Computed values

| crystal | space group | case | functional | remark | result |
|---|---|---|---|---|---|
| gas-phase dissociative ionization e⁻ + Ru(Me-amd) → Ru + Me-amd⁺ (rearranged) + 2 e⁻ | - | Me-amd: N,N'-dimethylacetamidinato | ωB97M-V//ωB97X-D3(BJ) | not checked against measurements; a ground state's spin is unsure; an atom's spin-orbit lowering may be too small | thermochemical onset at 0 K 11.15 eV |
| Al(CH3)3 adsorbed on Mo(111) | - | - | rev-vdW-DF2 | this method missed its lab check; some starts fell apart, so it may be short-lived | adsorption energy E_ads (negative = bound) -3.10 eV; formation energy with Al(s), CH4(g) and H2(g) as reference states -1.09 eV |
| free pair of neutral helium and lutetium atoms | - | pair energy minus the sum of the isolated-atom energies, lowest state found | scalar-relativistic PBE0 | not checked against measurements | interaction potential at an internuclear distance of 0.35 Å 648.7 eV; interaction potential at an internuclear distance of 0.4 Å 457.8 eV; interaction potential at an internuclear distance of 0.45 Å 330.3 eV; interaction potential at an internuclear distance of 0.5 Å 242.3 eV; interaction potential at an internuclear distance of 0.6 Å 136.7 eV; interaction potential at an internuclear distance of 0.7 Å 82.10 eV |
| diamond cubic Si | Fd-3m | vacancy of Si next to a vacancy of Si, charge +1, spin 1/2, about C2h symmetry, nucleus: Si with 3 Si at 2.33 to 2.34 Å, with the most spin, mean of 2 alike | HSE06 | the ground state is unsure; not the lowest state that a search found; the isotropic part lacks core polarization | smallest-magnitude principal value of the ²⁹Si hyperfine tensor -150 MHz; ²⁹Si hyperfine parameter A_2 (principal values ordered by magnitude) -150 MHz; largest-magnitude principal component of A(²⁹Si) -258 MHz |
| H_O (one H on an O site) in amorphous In-Ga-Zn oxide with In:Ga:Zn = 1:4:1 | - | E_F = E_C, with ½O2 and ½H2 as reference states | HISS | a learned potential made the glass; not checked against measurements | standard deviation of the site-dependent formation energy for the charge state q = +1 0.42 eV |
| gas-phase ion-pair formation e⁻ + RuCpH → RuCp⁺ + H⁻ + e⁻ | - | - | ωB97M-V//ωB97X-D3(BJ) | not checked against measurements | thermochemical onset at 0 K 8.13 eV |
| a-InGaZnO4 cooled at a rate of 270 × 10¹² K/s | - | In atom (bonded to 6 O; 3.94 Å from the defect) at an O vacancy (charge +2; the missing O was bonded to 1 In, 1 Ga and 2 Zn; nearest metals In at 2.2 Å, Ga at 2.4 Å, Zn at 2.4 Å, Zn at 2.5 Å and In at 3.6 Å) | r²SCAN | not checked against measurements; a learned potential made the glass; without the cell's charged background, about 0.2 eV higher per unit of positive charge; with the core hole its sign may differ | initial-state indium 1s core-electron binding energy minus its mean value in the film without defects 0.53 eV; initial-state In 1s core-level binding energy shift relative to the same atom in the defect-free structure 0.03 eV |
| clean Ru(0001) surface | - | RuO4 adsorbed on a full inhibitor layer of methanesulfonic acid (bound by MeSO3H → CH3SO3* + ½ H2; 5.7 per nm²), in-plane cell area 1.57 nm² | transition-state theory on optB88-vdW//r2SCAN+rVV10 | not checked against measurements; each molecule is taken to wait as the bound ion; the adsorbed precursor is ionized, so this holds only at about one per cell; with estimated vibrations | Arrhenius activation energy for molecular desorption (250 °C) 1.53 eV; log10 of the molecular desorption rate constant in s⁻¹ at 150 °C -2.8; log10 of the molecular desorption rate constant in s⁻¹ at 250 °C 0.7; log10 of the molecular desorption rate constant in s⁻¹ at 350 °C 3.0 |